Calculated properties

1. Sc6ZnSe5 [#12]: DFT (LDA) electronic DOS in a window of about ±0.4 eV centered on the Fermi energy 0.456 states/eV per atom
2. La4RuCu3 [#25], Zn-on-Cu substitution (next to 7 La and 2 Ru), 1 out of 12: DFT-HSE06 electronic DOS in a window of about ±0.4 eV centered on the Fermi energy 0.655 states/eV per atom
3. Ca4Au3Sb [#139], neutral Au-site vacancy (14-fold site), 32-site supercell: DFT-HSE06 (remark: doubtful) electronic DOS in a window of about ±0.4 eV centered on the Fermi energy 0.408 states/eV per atom
4. KFeF3 [Pm-3m], O substituting for F, 4.17% O: MS-PBEl electronic DOS in a window of about ±0.4 eV centered on the Fermi energy 0.238 states/eV per atom, spin polarization near the Fermi level -98.99 %, total spin moment per cell 33 μB, maximum spin magnetic moment on a single atom 3.831 μB
5. Hf6VSb2 [P31m]: DFT-HSE06 electronic DOS in a window of about ±0.4 eV centered on the Fermi energy 0.576 states/eV per atom
6. RhCu2Zn5 [C2/m], neutral Zn vacancy (next to 4 Cu, 2 Rh and 6 Zn), 32-atom cell: HSE12 electronic DOS in a window of about ±0.4 eV centered on the Fermi energy 0.211 states/eV per atom
7. HfIrGa5 [#123]: DFT-r2SCAN electronic DOS in a window of about ±0.4 eV centered on the Fermi energy 0.339 states/eV per atom
8. Pd7Au2 [#162], neutral Au antisite on the Pd site (next to 2 Au and 10 Pd), 27-site supercell: DFT-HSE06 electronic DOS in a window of about ±0.4 eV centered on the Fermi energy 0.963 states/eV per atom
9. Ti3TaCoAl5 [#99]: r2SCAN-L electronic DOS in a window of about ±0.4 eV centered on the Fermi energy 0.702 states/eV per atom
10. Y8Ge5Te [#82], neutral Y antisite on the Ge site (site 1 of 2), 28-site supercell: DFT-r2SCAN electronic DOS in a window of about ±0.4 eV centered on the Fermi energy 0.750 states/eV per atom
11. CoAgCu [#12], neutral Co-site vacancy, 36-site supercell: HISS electronic DOS in a window of about ±0.4 eV centered on the Fermi energy 0.221 states/eV per atom, spin polarization near the Fermi level -8.95 %, total spin moment per cell 21.74 μB, maximum spin magnetic moment on a single atom 2.041 μB
12. Ta15Sc2Nb13C15 [Cm], far pair: DFT-PBEsol electronic DOS in a window of about ±0.4 eV centered on the Fermi energy 0.492 states/eV per atom
13. SrLaRu2Si2 [#99]: HSE03+SOC electronic DOS in a window of about ±0.4 eV centered on the Fermi energy 0.530 states/eV per atom
14. NiAl3 [#47]: BEEF-vdW electronic DOS in a window of about ±0.4 eV centered on the Fermi energy 0.411 states/eV per atom
15. PtNi2B [#63]: DFT-HSE06 electronic DOS in a window of about ±0.4 eV centered on the Fermi energy 0.360 states/eV per atom
16. CoIrCu4In6 [C2/m]: DFT-PBEsol electronic DOS in a window of about ±0.4 eV centered on the Fermi energy 0.366 states/eV per atom, Voigt–Reuss–Hill shear modulus 27.46 GPa, Young's modulus E in the Hill approximation 76.72 GPa, highest Γ-point phonon frequency of the simulation cell 180.1 cm⁻¹, Voigt-Reuss-Hill Poisson ratio ν_VRH 0.397, speed of sound (longitudinal, polycrystalline) 3.947 km/s
17. Ca2Mg10AlGa3 [#5]: HSE03 electronic DOS in a window of about ±0.4 eV centered on the Fermi energy 0.338 states/eV per atom
18. V2Cr3 [#139]: optB88-vdW electronic DOS in a window of about ±0.4 eV centered on the Fermi energy 0.780 states/eV per atom
19. La2Sb [#62]: r2SCAN+D4+SOC electronic DOS in a window of about ±0.4 eV centered on the Fermi energy 1.025 states/eV per atom
20. CaPt6B2 [#162]: r2SCAN+SOC electronic DOS in a window of about ±0.4 eV centered on the Fermi energy 0.282 states/eV per atom
21. MoN [#156]: AM05 electronic DOS in a window of about ±0.4 eV centered on the Fermi energy 0.555 states/eV per atom
22. Hf6PdAs2 [#157], neutral native Hf interstitial, 27-site supercell: DFT (LDA) electronic DOS in a window of about ±0.4 eV centered on the Fermi energy 0.699 states/eV per atom
23. SrCuO2 [P21/m]: MS-PBEl electronic DOS in a window of about ±0.4 eV centered on the Fermi energy 0.169 states/eV per atom
24. Pt3Au2Cu2 [P-1]: DFT-HSE06 electronic DOS in a window of about ±0.4 eV centered on the Fermi energy 0.389 states/eV per atom
25. C14 HfFe2 [P63/mmc]: r2SCAN+rVV10 electronic DOS in a window of about ±0.4 eV centered on the Fermi energy 0.488 states/eV per atom, spin polarization near the Fermi level 4.23 %, maximum spin magnetic moment on a single atom 2.539 μB
26. TaNb3Mo4 [#47], W-on-Mo substitution (next to 4 Nb and 4 Ta), 1 out of 16: DFT-PBEsol electronic DOS in a window of about ±0.4 eV centered on the Fermi energy 0.689 states/eV per atom
27. Ti2AlC MAX phase, Ir-on-Al substitution, Ir doping level: 25%: DFT-HSE06 electronic DOS in a window of about ±0.4 eV centered on the Fermi energy 0.332 states/eV per atom
28. Cu2SnTe3 [#8]: SOGGA electronic DOS in a window of about ±0.4 eV centered on the Fermi energy 0.224 states/eV per atom
29. Ti8PdSi2Sb4 [#5], neutral Pd antisite on the Si site, 30-site supercell: DFT-PBEsol (remark: doubtful: it relaxed to a cell whose proportions differ from the given one's by over 8%) electronic DOS in a window of about ±0.4 eV centered on the Fermi energy 0.919 states/eV per atom
30. B1 InN, Ga-on-In substitution, 1 out of 16: DFT-PBEsol electronic DOS in a window of about ±0.4 eV centered on the Fermi energy 0.181 states/eV per atom
31. YZr4O9 [P1], neutral O vacancy (site 9 of 9), 28-atom cell: MVS electronic DOS in a window of about ±0.4 eV centered on the Fermi energy 0.118 states/eV per atom
32. Sc3ZrGa12 [#123]: r2SCAN+SOC electronic DOS in a window of about ±0.4 eV centered on the Fermi energy 0.341 states/eV per atom